When trigonal Ge6 Pb1 Si1 (P3m1, No. 156) is calculated with PBEsol, the elastic modulus C33 is 117.6 GPa, the elastic modulus C44 is 28.66 GPa, the VRH Poisson's ratio is 0.278, the longitudinal sound velocity v_l (polycrystalline) is 4.225 km/s, the aggregate shear-wave velocity V_S is 2.345 km/s and the Debye temperature derived from elastic moduli is 268.2 K.